Simulation summary

Formula  Functional  Remark  Result
Ir(111) on Zr-ended CaZrO3(010) (orthorhombic perovskite structure)  r2SCAN+rVV10  this method failed a lab check: a work of adhesion's change between two substrates  separation work 1.73 J m⁻²; effective work of adhesion min(W_sep, 2γ_metal) 1.73 J m⁻²; angle of contact 114 degrees
rutile-type ruthenium dioxide (101) on top of rhombohedral Te₄O₉(0001)  r2SCAN+rVV10  this method failed a lab check: work of separation  ideal work of separation (W_sep) 0.415 J m⁻²
cubic sodium fluoride (100) on top of hexagonal boron nitride (0001), fit 2  r2SCAN+rVV10  -  ideal work of separation (W_sep) 0.285 J m⁻²; shortest nearest-neighbour distance across the interface 2.98 Å; interface dipole Δ -0.246 eV
Fm-3m Cu(111) on R-3m PtCoO2(0001)  r2SCAN+rVV10  -  ideal work of separation (W_sep) 5.00 J m⁻²; shortest nearest-neighbour distance across the interface 2.40 Å; V_CPD -0.275 eV
Fm-3m Au(111) on P-31m CaSb2O6(11-20)  r2SCAN+rVV10  this method failed a lab check: work of separation  ideal work of separation (W_sep) 1.14 J m⁻²
hexagonal boron nitride (0001) on top of tetragonal bismuth oxyselenide (112), fit 2  r2SCAN+rVV10  -  ideal work of separation (W_sep) 0.360 J m⁻²; shortest nearest-neighbour distance across the interface 3.18 Å; interface dipole Δ -0.303 eV
hexagonal tantalum disulfide (0001) on top of cubic FeNi₃(111)  r2SCAN+rVV10  -  ideal work of separation (W_sep) 2.09 J m⁻²; shortest nearest-neighbour distance across the interface 2.19 Å; V_CPD 0.928 eV
P6/mmm LaCu2(0001) on Pm-3m ScPt3(111)  r2SCAN+rVV10  -  ideal work of separation (W_sep) 3.22 J m⁻²; shortest nearest-neighbour distance across the interface 2.44 Å; V_CPD -0.605 eV
I-42d ZnGeP2(110) on P2/c InTaO4(110)  r2SCAN+rVV10  -  ideal work of separation (W_sep) 1.45 J m⁻²; shortest nearest-neighbour distance across the interface 1.86 Å; interface dipole Δ 0.253 eV
hexagonal boron nitride (0001) on top of hexagonal aluminum nitride (101̄0)  r2SCAN+rVV10  -  ideal work of separation (W_sep) 0.521 J m⁻²; shortest nearest-neighbour distance across the interface 1.64 Å; interface dipole Δ -0.0889 eV
Fm-3m LiBr(100) on P63/mmc CuScO2(11-20)  r2SCAN+rVV10  -  ideal work of separation (W_sep) 0.763 J m⁻²; shortest nearest-neighbour distance across the interface 1.93 Å; interface dipole Δ 0.934 eV
orthorhombic Cu₃Sn(001) on top of cubic zirconium nitride (100)  r2SCAN+rVV10  -  ideal work of separation (W_sep) 1.56 J m⁻²; shortest nearest-neighbour distance across the interface 2.17 Å; V_CPD 2.44 eV
zircon-type zirconium silicate (110) on top of tetragonal lanthanum oxybromide (001)  r2SCAN+rVV10  -  ideal work of separation (W_sep) 0.186 J m⁻²; shortest nearest-neighbour distance across the interface 3.10 Å; interface dipole Δ 0.0712 eV
cubic hafnium nitride (100) on top of A15 Nb₃Au(100)  r2SCAN+rVV10  -  ideal work of separation (W_sep) 2.96 J m⁻²; shortest nearest-neighbour distance across the interface 2.11 Å; V_CPD -1.70 eV
triclinic HZO(001) [baddeleyite (001)] on top of orthorhombic Sr₂Sn(100)  r2SCAN+rVV10  -  ideal work of separation (W_sep) 1.03 J m⁻²; shortest nearest-neighbour distance across the interface 2.38 Å; interface dipole Δ 1.30 eV
Fm-3m LiCl(100) on Pnma GeSe(001), fit 2  r2SCAN+rVV10  -  ideal work of separation (W_sep) 0.173 J m⁻²; shortest nearest-neighbour distance across the interface 2.90 Å; interface dipole Δ -0.193 eV
tetragonal CdZnTe₂(112) [zincblende (110)] on top of orthorhombic iron diselenide (101)  r2SCAN+rVV10  -  ideal work of separation (W_sep) 0.208 J m⁻²; shortest nearest-neighbour distance across the interface 2.88 Å; interface dipole Δ 0.0852 eV
trigonal CaO₂H₂(0001) on top of orthorhombic SrGd₂O₄(100)  r2SCAN+rVV10  -  ideal work of separation (W_sep) 0.816 J m⁻²; shortest nearest-neighbour distance across the interface 0.994 Å; interface dipole Δ 0.134 eV
Pnma LaGaO3(100) on Pnma LaCrO3(100)  r2SCAN+rVV10  -  ideal work of separation (W_sep) 3.42 J m⁻²; shortest nearest-neighbour distance across the interface 1.97 Å; interface dipole Δ 0.272 eV
body-centered cubic niobium(110) on top of cubic calcium sulfide (100)  r2SCAN+rVV10  this method failed a lab check: work of separation  ideal work of separation (W_sep) 1.19 J m⁻²
cubic lithium iodide (100) on top of half-Heusler ZrCoBi(110)  r2SCAN+rVV10  -  ideal work of separation (W_sep) 0.765 J m⁻²; shortest nearest-neighbour distance across the interface 2.59 Å; interface dipole Δ -1.37 eV
ruthenium(0001)/lanthanum oxyorthosilicate (100)  r2SCAN+rVV10  this method failed a lab check: a work of adhesion's change between two substrates  separation work 1.09 J m⁻²; effective work of adhesion min(W_sep, 2γ_metal) 1.09 J m⁻²; angle of contact 132 degrees
hexagonal close-packed osmium(101̄0) on top of orthorhombic diniobium carbide (100)  r2SCAN+rVV10  -  ideal work of separation (W_sep) 4.51 J m⁻²; shortest nearest-neighbour distance across the interface 2.22 Å; V_CPD 1.76 eV
hexagonal strontium(0001) on top of rhombohedral NaRhO₂(101̄4)  r2SCAN+rVV10  this method failed a lab check: work of separation  ideal work of separation (W_sep) 1.93 J m⁻²